First-principles data

tetragonal MoMnCo₂ in P4/mmm, Zn(Mn), 1 of 8 replaced by r2SCAN (remark: doubtful) -> mean density of states in a window of roughly ±0.4 eV centred on EF 0.703 states/eV per atom, electron spin polarization in an energy window around EF 1.83 %, total magnetic moment per cell 6.108 μB, largest local magnetic moment (spin contribution) 3.323 μB
orthorhombic TaNb₂Mo₂Si₁₀ in Fmmm by r2SCAN-L -> mean density of states in a window of roughly ±0.4 eV centred on EF 0.279 states/eV per atom
tetragonal Nb₂Te in P4/nmm by r2SCAN+SOC -> mean density of states in a window of roughly ±0.4 eV centred on EF 0.621 states/eV per atom
monoclinic La₃InSn₃ in C2/m by vdW-DF-cx -> mean density of states in a window of roughly ±0.4 eV centred on EF 0.705 states/eV per atom
Ca2Ir3O8 in R-3m, Na substituting for Ca, 1 in 4 by r2SCAN -> mean density of states in a window of roughly ±0.4 eV centred on EF 0.594 states/eV per atom
Sr3RuO6 in R-3, neutral Sr vacancy, 40-atom cell by PBEsol -> mean density of states in a window of roughly ±0.4 eV centred on EF 0.452 states/eV per atom, electron spin polarization in an energy window around EF 64.24 %, total magnetic moment per cell 6 μB, largest local magnetic moment (spin contribution) 0.882 μB
Heusler MnCo₂Si in Fm-3m, Au(Co), 1 of 16 replaced by HSE06 -> mean density of states in a window of roughly ±0.4 eV centred on EF 0.255 states/eV per atom, electron spin polarization in an energy window around EF 21.18 %, total magnetic moment per cell 42.29 μB, largest local magnetic moment (spin contribution) 3.566 μB
tetragonal Zr₅Te₄ in I4/m, N(Te), 1 of 12 replaced by vdW-DF-C09 -> mean density of states in a window of roughly ±0.4 eV centred on EF 0.672 states/eV per atom
orthorhombic Fe₄CoNi₃Pt₄ in Imm2 by GAM -> mean density of states in a window of roughly ±0.4 eV centred on EF 0.707 states/eV per atom, electron spin polarization in an energy window around EF -60.11 %, largest local magnetic moment (spin contribution) 3.179 μB
monoclinic Ti₄Co₃IrRh₄ in P2/c by r2SCAN -> mean density of states in a window of roughly ±0.4 eV centred on EF 0.774 states/eV per atom
orthorhombic Mn₅Fe₃ in Cmmm, neutral V(Fe) (next to 4 Fe and 8 Mn), 32-atom simulation cell by r2SCAN (remark: doubtful: the cell may not be fully relaxed) -> mean density of states in a window of roughly ±0.4 eV centred on EF 0.877 states/eV per atom, electron spin polarization in an energy window around EF -17.88 %, total magnetic moment per cell 99.32 μB, largest local magnetic moment (spin contribution) 3.560 μB
V2S3 in P-1, Se substituting for S (site 2 of 3), 1 in 18 by PBEsol -> mean density of states in a window of roughly ±0.4 eV centred on EF 0.608 states/eV per atom, electron spin polarization in an energy window around EF 14.55 %, total magnetic moment per cell 5.959 μB, largest local magnetic moment (spin contribution) 1.467 μB
monoclinic Ta₅NbRu₆ in C2/m, neutral V(Ru) (next to 2 Nb, 5 Ru and 6 Ta), 24-atom simulation cell by MS2 -> mean density of states in a window of roughly ±0.4 eV centred on EF 0.634 states/eV per atom
IrCoCuSi in F-43m, neutral Ir vacancy, 32-atom cell by r2SCAN -> mean density of states in a window of roughly ±0.4 eV centred on EF 0.597 states/eV per atom
monoclinic TaP in P2₁/m by r2SCAN -> mean density of states in a window of roughly ±0.4 eV centred on EF 0.419 states/eV per atom
cubic MgYAgCu in F-43m by r2SCAN -> mean density of states in a window of roughly ±0.4 eV centred on EF 0.623 states/eV per atom
trigonal Nb₂CuCS₂ in P3m1, Ta(Nb) (3-fold site), 1 of 8 replaced by HSE06 -> mean density of states in a window of roughly ±0.4 eV centred on EF 0.208 states/eV per atom
Ti6IrPd in Pm-3, Co substituting for Ir, 1 in 4 by optB88-vdW -> mean density of states in a window of roughly ±0.4 eV centred on EF 1.415 states/eV per atom
tetragonal TiTa₂Fe₃ in P4/mmm, neutral V(Fe) (14-fold site), 24-atom simulation cell by r2SCAN (remark: doubtful) -> mean density of states in a window of roughly ±0.4 eV centred on EF 0.691 states/eV per atom, electron spin polarization in an energy window around EF 34.63 %, total magnetic moment per cell 6.783 μB, largest local magnetic moment (spin contribution) 1.568 μB
tetragonal RhNiZn₂ in P4/mmm by OFR2 -> mean density of states in a window of roughly ±0.4 eV centred on EF 0.437 states/eV per atom
tetragonal Al in I4/mmm, Be(Al), 1 of 36 replaced by PBEsol -> mean density of states in a window of roughly ±0.4 eV centred on EF 0.372 states/eV per atom
monoclinic TiSnSe₄ in P2/c, Te(Se) (next to 2 Sn and 1 Ti), Te doping level: 6.25% by rVV10 -> mean density of states in a window of roughly ±0.4 eV centred on EF 0.406 states/eV per atom
hexagonal MnFeP in P-62m, neutral P-on-Fe antisite, 27-atom cell by r2SCAN -> mean density of states in a window of roughly ±0.4 eV centred on EF 0.467 states/eV per atom, electron spin polarization in an energy window around EF -7.38 %, total magnetic moment per cell 38.29 μB, largest local magnetic moment (spin contribution) 3.294 μB
V5Al in C2/m, Mo substituting for V (site 1 of 3), 1 in 20 by HSE06 -> mean density of states in a window of roughly ±0.4 eV centred on EF 0.634 states/eV per atom